Simulation summary

We ran DFT-r2SCAN on a Ga atom (bonded to 4 O; 2.44 Å from the defect) at interstitial H (charge -1; as a hydroxyl; nearest metals Zn at 2.4 Å, Ga at 2.4 Å, Ga at 2.5 Å, Ga at 2.6 Å and In at 2.7 Å) in reduced-density amorphous InGaZnO4 (ρ = 5.53 g cm⁻³) (remark: such values missed their lab check; a learned potential made the glass; metals trap two of the electrons, and in HSE06 such forms are almost never as stable as charge +1; includes a lasting rearrangement of the glass) and found that its quadrupole coupling C_Q of ⁷¹Ga is 13.9 MHz and its field-gradient asymmetry η is 0.89. When a single nitrogen atom per cell adsorbed on the (110) face of fluorite-phase PtAl2 (148 Å² surface supercell) is calculated with DFT-r2SCAN, the mean Al-N bond length between added atoms and the substrate is 1.75 Å and the mean Pt-N bond length between added atoms and the substrate is 2.37 Å. When Ge in place of one Rh atom in the top plane of the stepped Rh(211) surface is calculated with BEEF-vdW on rescaled rev-vdW-DF2 geometries (remark: the same calculation in rev-vdW-DF2 missed its lab check on pure metals), the substitution energy (Ge taken from solid Ge, Rh returned to solid Rh) is -2.06 eV and the segregation energy (from the like site 4.5 Å deep, negative if this site is favored) is -1.45 eV. We ran RPBE on a Ga substitutional (GaNi) in fcc Ni and found that its local moment on the solute is -0.1 μB and its change in the total moment from the defect is -2.2 μB. When scandium-doped tetragonal Hf0.5Zr0.5O2 (space group P42/nmc) with Sc on 6.25% of its cation sites and compensating vacancies on 1.56% of its O sites (coherent with the (111) plane of the polar phase at -1% biaxial strain, in its own most stable orientation, one SQS supercell (Hf15Zr15Sc2O63)) is calculated with HSE06 on r2SCAN+rVV10 geometries (remark: the same calculation in r2SCAN+rVV10 missed its lab check), the energy relative to the polar Pca21 film is 29.2 meV per formula unit. When Hf-site Sc (ScHf) in monoclinic HfO2 in #14 is calculated with r2SCAN with HSE06 band edges + a polaron self-interaction correction (remark: a charge may not be stable; such peaks were too low in GaN; this method missed its lab check on levels), the emission peak if radiative (electron capture at charge 0) is 3.82 eV. When the reaction 31 NiCp(NO)(g) + 6 Si2Cl6(g) + 67/2 H2(g) → Ni31Si12(s) + 31 CpH(g) + 31 NO(g) + 36 HCl(g) is calculated with ωB97M(2) with measured sublimation enthalpies and rev-vdW-DF2's formation energy of the solid (remark: the same calculation in ωB97M-V missed its lab check), the reaction enthalpy at 298 K is 43.67 eV. When acac transfer from adsorbed Al(acac)(CH3) to the Al/Sc-terminated Al3Sc(111) surface to leave adsorbed Al(CH3) (acac: acetylacetonate) is calculated with rev-vdW-DF2 (remark: this method puts whole depositions too far uphill), the reaction energy (each species adsorbed separately) is 0.13 eV. When gaseous RhCp(CNMe) (name: (cyclopentadienyl)(methyl isocyanide)rhodium) is calculated with PBE0-D3(BJ)//ωB97X-D3(BJ) (remark: not checked against measurements; a ground state's spin is unsure), the vertical ionization energy is 6.11 eV, the adiabatic ionization energy is 5.85 eV, the vertical electron affinity is 0.45 eV and the adiabatic electron affinity is 1.13 eV. When the gas-phase dissociative ionization e⁻ + TiHCl2 → TiHCl⁺ + Cl + 2 e⁻ is calculated with ωB97M-V//ωB97X-D3(BJ) (remark: not checked against measurements), the thermochemical threshold energy at 0 K is 12.39 eV. When gaseous Nb(CH3)3Cl2 (10 Pa in 100 Pa of N2) is calculated with unimolecular rate theory on ωB97M-V//PBE0-D3(BJ) (remark: this method missed its lab check on main-group rates; faster routes may be missing), the log10 of an upper bound on the total one-step unimolecular decomposition rate in s⁻¹ (100 °C) is -7.1, the log10 of an upper bound on the total one-step unimolecular decomposition rate in s⁻¹ (200 °C) is -1.5, the log10 of an upper bound on the total one-step unimolecular decomposition rate in s⁻¹ (300 °C) is 2.0, the log10 of an upper bound on the total one-step unimolecular decomposition rate in s⁻¹ (400 °C) is 4.1 and the temperature at which an upper bound on the total one-step unimolecular decomposition rate reaches 0.01 s⁻¹ is 190 °C. We ran PBE0-D3(BJ) on gaseous MoCl5(SMe2) and found that its shortest Mo-Cl distance (centre to ligand) is 2.251 Å, its longest Mo-Cl distance (centre to ligand) is 2.316 Å, its Mo-S distance (centre to ligand) is 2.644 Å, its intrinsic atomic orbital charge on the central Mo is 1.18 e and its Bader charge on the central Mo is 2.11 e. When Cd solute atom at an B lattice site, coherent TB on (111), in BN in #216 (rotational twin, charge state -1) is calculated with DFT-r2SCAN, the Bader charge of Cd (on the site nearest the fault plane) is 1.08 e, the distance from Cd to its nearest atom (on the site nearest the fault plane) is 1.934 Å, the Bader charge of Cd (far from the fault) is 1.08 e and the distance from Cd to its nearest atom (far from the fault) is 1.938 Å. We ran DFT-r2SCAN on interstitial Ru in amorphous HfO2 (q = +2, ensemble mean over amorphous models, lowest-energy site in each) (remark: this method missed its lab check; a learned potential made the glass) and found that its distance from Ru to its nearest atom is 2.04 Å. When a Ge substitutional (GeSi) in diamond cubic Si (charge-neutral) is calculated with DFT-HSE06, the distance from Ge to Si (the 4 nearest Si) is 2.39 Å and the stretching force constant between Ge and Si (the 4 nearest Si) is 8.0 eV/Å². When the surface reaction CH3C(O)C(CH)CH2_ads → CH2C(CH)C(CH2)O_ads + H_ads on single-crystal Ru(10-11) is calculated with rev-vdW-DF2 (remark: not checked against measurements), the reaction energy (each species adsorbed separately) is -0.24 eV.